Computed values

Calculations on intermetallic La3Mg3IrPt2 [P-62m] with r2SCAN meta-GGA yield a worst-axis ρ0λ of 25.2 ×10⁻¹⁶ Ω m².
Calculations on barium bismuth indium selenide (Ba2BiInSe5) [Cmc21] with HSE06 hybrid DFT yield a calculated minimum vertical gap between the valence and conduction bands of 2.09 eV, a calculated band gap including spin-orbit coupling of 1.64 eV and a calculated minimum direct band gap with spin-orbit coupling of 1.91 eV. When Ba2BiInSe5 (Cmc21) is measured, the band gap is 1.4 eV.